Computed values

With r2SCAN+rVV10, we obtain for orthorhombic Ba2CeGaS5 in Cmc21, #36 a distance between the nearest gallium and sulfur atoms of 2.22 Å, a distance between the nearest cerium and sulfur atoms of 2.72 Å and a distance between the nearest barium and sulfur atoms of 3.12 Å.